{"compound": "PtCoO2(01−12)–Nb(110) interface", "method": "r2SCAN+rVV10", "remark": "this method failed its lab check", "work of separation [J/m²]": 3.94, "interfacial work of adhesion (bounded above by 2γ of the metal) [J/m²]": 3.94, "contact angle [deg]": 54}
{"compound": "orthorhombic BaTiO3(010)/CaTiO3(001) interface", "method": "r2SCAN+rVV10", "work of separation [J/m²]": 2.71, "minimum interfacial distance [angstrom]": 2.03, "interface dipole potential [eV]": 0.07}